First-principles data

## Ba3ZrTi2O9 (P63/mmc), (10-11) surface
r2SCAN results
surface energy per unit area: 1.3 J/m2

## Fe7Ga3 (C2/m), (510) surface
r2SCAN results
surface energy per unit area: 1.8 J/m2

## CoGa3 (P42/mnm), (111) surface, no spin
r2SCAN results
surface energy per unit area: 1.1 J/m2

## C3AsN3F8 (C2/c), (100) surface
r²SCAN+rVV10 results
surface energy per unit area: 0.1 J/m2

## Zr4TaN4 (I4/m), (001) surface
r2SCAN results
surface energy per unit area: 1.7 J/m2

## Ti3Fe2Si3 (P63/mcm), (10-10) surface
r2SCAN results
surface energy per unit area: 1.9 J/m2

## Ni2Ga2Ge (P-3m1), (11-20) surface, nonmagnetic calculation
r2SCAN results
surface energy per unit area: 1.0 J/m2

## Mn5Ga (C2/m), (011) surface
r2SCAN results
surface energy per unit area: 1.6 J/m2